Within revPBE+D3, Si substituting for P in CsH2PO4 [P21/m] (1 in 4) is found to have a theoretical widest gap near the Fermi level of 5.086 eV and a theoretical gap between filled and empty levels of 0.000 eV.